| crystal | symmetry | case | theory | remark | result |
|---|---|---|---|---|---|
| CdBe2S3 | Cc | - | r²SCAN | - | hole conductivity effective mass (directional harmonic mean) 0.616 m0 |
| MgAu2Ga | P63/mmc | - | HSE | - | near-Fermi-level density of states (DOS, window half-width ≈ 0.2 eV) 0.190 states/eV per atom |
| Ce6CoSn2 | P-62m | - | GGA-PBEsol | - | E_form -0.3 eV per atom |
| Na3Ba3AsSb2 | P-62m | (10-10) slab, 14.4-Å-thick slab | HSE | - | average nearest-neighbor distance 3.253 angstrom; slab thickness between the outermost nuclei 13.07 angstrom; minimum distance between any two atoms 3.146 angstrom |
| Sc4SbTe3 | I4/mmm | (100) slab, 5.8-Å-thick slab | HSE | - | E_vac − EF 3.6 eV |
| ordered ZnSe0.6Te0.4 | R3m | - | r2SCAN+SOC | - | hole conductivity effective mass (directional harmonic mean) 0.242 m0 |
| ZrTiMoIr | F-43m | neutral Mo-on-Ir antisite, 32-atom cell, from the pure elements | HSE | doubtful: it includes the strain energy of another functional's geometry | defect formation enthalpy ΔHf 3.1 eV |
| Cs2AgNbSe4 | Fddd | substitutional tungsten on the niobium site, on 1 of 4 sublattice sites | r²SCAN | - | net spin magnetization integrated over the cell 1 Bohr magnetons; maximum spin magnetic moment on a single atom 0.611 Bohr magnetons |
| Nb2Mo | I4/mmm | (001) surface, 14.6 Å film | r2SCAN+rVV10 | - | E_vac − EF 3.9 eV |
| rubidium calcium chloride (RbCaCl3) | R3c | (11-20) slab, 7.5-Å-thick slab | GGA-PBEsol | - | surface energy 0.2 J/m^2 |
| UAg2Tl2Se4 | C2/m | (010) surface, 8.3 Å film | BEEF-vdW | - | E_vac − EF 4.5 eV |
| monocalcium aluminate (CaAl2O4) | P21/m | substitutional bismuth on the calcium site, on 1 of 4 sublattice sites | EV93 | - | net spin magnetization integrated over the cell 0.996 Bohr magnetons; maximum spin magnetic moment on a single atom 0.383 Bohr magnetons |
| Ba2Bi2S5 | C2/m | neutral sulfur monovacancy (site 2 of 3), 36-atom simulation cell, with respect to the elemental phases | SevenNet-l3i5 (machine-learned potential) | - | defect formation enthalpy ΔHf 1.8 eV |
| Zr3SSe5 | P3m1 | neutral sulfur monovacancy, 36-atom simulation cell, with respect to the elemental phases | LDA | doubtful: it includes the strain energy of another functional's geometry | defect formation enthalpy ΔHf 4.0 eV |
| pentamolybdenum trisilicide (Mo5Si3) | C2/c | substitutional copper on the silicon site (next to 8 Mo and 2 Si), on 1 of 12 sublattice sites | HSE | - | near-Fermi-level density of states (DOS, window half-width ≈ 0.4 eV) 0.444 states/eV per atom |
| Fe4Pt2Pd2Ni | C2/m | (100) slab, 5.4-Å-thick slab | r²SCAN | - | E_vac − EF 4.4 eV |
| B4 zinc oxide | - | substitutional tantalum on the zinc site, on 1 of 18 sublattice sites | MACE-MPA-0 (machine-learned potential) | - | ΔE_sub 0.5 eV |
| Ni6Cu2SnPb11 | Pm | - | rev-vdW-DF2 | - | near-Fermi-level density of states (DOS, window half-width ≈ 0.4 eV) 0.521 states/eV per atom |
| CoAlF6 | R-3 | - | HSE | - | maximum spin magnetic moment on a single atom 3.357 Bohr magnetons |
| Cs2NbBr2I4 | I4/mmm | Ta substituting for Nb, 1 in 4 | vdW-DF-C09 | - | near-Fermi-level density of states (DOS, window half-width ≈ 0.4 eV) 0.762 states/eV per atom |
| tantalum diarsenide (TaAs2) | I4/mmm | - | GGA-PBEsol | - | K0 159 GPa |
| LaY2B6 | R-3m | - | r²SCAN | - | near-Fermi-level density of states (DOS, window half-width ≈ 0.4 eV) 0.372 states/eV per atom; Hill-averaged shear modulus GH 77.37 GPa; polycrystalline Young's modulus (Hill) 193.4 GPa; highest Γ-point phonon frequency of the simulation cell 709.9 cm-1; YB2–LaB2 mixing energy (P6/mmm endmembers as reference) 51.16 meV per atom; VRH Poisson's ratio 0.250 |
| Sc4BiS2 | P21/m | - | r²SCAN | - | a-axis length 3.847 angstrom; b-axis lattice constant 12.44 angstrom; lattice parameter c 6.395 angstrom |
| Y3ScIr4 | P4/mmm | - | PET-OMat-S (machine-learned potential) | without LO-TO splitting | highest phonon wavenumber at q = 0 (without LO–TO splitting) 288 cm-1 |
| WMo4S4Se6 | - | substitutional tellurium on the selenium site (site 1 of 6) in a sheet, on 1 of 12 sublattice sites | HISS | doubtful | electron affinity χ 4.1 eV |
| potassium niobate (KNbO3) | P4mm | substitutional ruthenium on the niobium site, on 1 of 8 sublattice sites | optB88-vdW | - | net spin magnetization integrated over the cell 3.002 Bohr magnetons; maximum spin magnetic moment on a single atom 1.716 Bohr magnetons |
| Li2Al2SeS3 | C2 | - | HSE | - | LiAlS2–LiAlSe2 mixing energy (I-42d endmembers as reference) 3.991 meV per atom |
| ZrTa2WC4 | I-4m2 | - | HSE | - | near-Fermi-level density of states (DOS, window half-width ≈ 0.4 eV) 0.299 states/eV per atom |
| CrCo2GaC | P4/mmm | - | HSE | - | near-Fermi-level density of states (DOS, window half-width ≈ 0.4 eV) 0.359 states/eV per atom; spin polarization around the Fermi energy -27.42 %; maximum spin magnetic moment on a single atom 2.137 Bohr magnetons |
| La2PdAs | Cmcm | (110) slab, 8.1-Å-thick slab | r²SCAN | - | average nearest-neighbor distance 2.904 angstrom; slab thickness between the outermost nuclei 7.032 angstrom; minimum distance between any two atoms 2.867 angstrom |
| CrTeBr | P-1 | - | rVV10 | - | magnetization M 1.0 μB per atom |
| Ba4As2ClI | P2/m | substitutional sulfur on the chlorine site, on 1 of 4 sublattice sites | r²SCAN | - | ΔE_sub 1.4 eV |